Computed values

Calculations on the silicon–germanium complex in GaN with HSE06 momentum matrix elements and transition energies yield a radiative C_n of 1.39 10⁻¹³ cm³/s.